First-principles data

When a Hf atom (in C5H6HfO; bonded to O and 5 C, and to 3 O of the surface) of the adsorbed product of the step (O)2Hf(C5H5)(NMe2)* + H2O → (O)2Hf(C5H5)(OH)* + HNMe2 (earlier: HfCp(NMe2)3 binds at O-H and loses NMe2 as HNMe2, then the grafted group loses NMe2 as HNMe2 to another O-H) on monoclinic HfO2(-111) hydroxylated to 2.3 bridged and 2.3 terminal OH groups/nm² (θ = 0.76 nm⁻²) is calculated with r2SCAN on r2SCAN+rVV10 geometries (remark: the product may have lower forms), the Bader atomic charge q(Hf) in the electronic ground state is 2.46 e, the Bader charge on core-ionised Hf, counting the hole's positive charge is 2.51 e and the adsorbate Bader electron gain in the core-hole state (overstates charge transfer) is 0.51.